orthorhombic PbZrO3, B substituting for Zr / r2SCAN with HSE06 band edges (remark: the host's gap is unsure; the carriers probably lie mostly on the host's atoms; this method missed its lab check) / transition level above valence band (+1/-1): 0.73 eV / transition level below conduction band (+1/-1): 3.12 eV
Ni3 Si1 in Pm-3m, Rh diffusing interstitially / DFT (r2SCAN) / Bader charge of Rh (in the lowest state): -0.47 e / magnetic moment of Rh (in the lowest state): 0.07 μB / relaxation volume (in the lowest state): 22.8 Å³ / shortest Rh-Si distance (in the lowest state): 2.51 Å / shortest Rh-Ni distance (in the lowest state): 2.54 Å
interstitial B at the coincidence interface of Si-terminated NiSi2(111) with Ta-terminated WC-type TaN(0001), one solute atom per 0.88 nm², matched at 7:12 surface cells, rotated by 10.9°, TaN strained by -1% and -1% / DFT (PBEsol) (remark: not checked against measurements; an idealized interface, with no sites tried inside the TaN) / segregation energy from an interstitial site in bulk NiSi2 (negative if bound) (most stable site): -3.41 eV
alpha-quartz SiO2 in P3221, Ge on Si's site next to S on O's site, charge +1, spin 1/2, about C1 symmetry, nucleus: O with 2 Si at 1.62 Å, 2.88 Å from the atom with the most spin / hybrid DFT (HSE06) / net p spin on the atom (in its PAW sphere): 0.022 electrons